[r2SCAN+rVV10] Si30C10O55H30 model of organosilicate glass (SiCOH) with a methyl-to-silicon ratio of 1:3, reaction Si-CH3 + H2 → Si-H + CH4 of one molecule with one Si-CH3 bond, product state for one representative 1.83 Å Si–C bond, attacked Si initially coordinated by 3 O and 1 C, leaving C by 3 H and 1 Si at 109°, 111° and 113° to that bond (remark: the glass is a bond-switching model): d(Si–H) between the attacked atom and the attacking atom from the molecule = 1.47 Å
[r2SCAN+rVV10] OH-containing amorphous SiO2 (OH/Si molar ratio 1/6, cell composition Si36O75H6), reaction Si-OH + H2 → Si-H + H2O of one molecule with one Si-OH bond, at one 1.6 Å bond picked for a low product, with the attacked Si bonded to 4 O, and the leaving O to 1 H and 1 Si at an angle of 118° to the bond, in the product (remark: the glass is a bond-switching model): d(Si–H) between the attacked atom and the attacking atom from the molecule = 1.46 Å